Simulation summary

| Compound | Case | Method | Remark | ΔE‡ relative to the adsorbed reactants [eV] | Transition-state energy relative to the separated reactants [eV] | Reverse barrier height measured from the adsorbed product state [eV] | Overall kinetic barrier (largest E_later − E_earlier over all pairs of states, counting desorption) [eV] |
|---|---|---|---|---|---|---|---|
| α-cristobalite SiO2(101) slab with 4.9 single Si–OH groups per square nanometer of surface | reaction O-SiH2(NMe2)* + NH3 → O-SiH2(NH2)* + HNMe2 (co-reactant's ligand exchange; following O-H* + SiH2(NMe2)2 → O-SiH2(NMe2)* + HNMe2; the grafted Si is bonded to one O of the surface), 1.63 nm² supercell | HSE06-D3(BJ)//r2SCAN+rVV10 | r2SCAN+rVV10 missed its lab check on barriers; a higher saddle may lie on the way | 0.76 | 0.11 | 0.49 | 0.76 |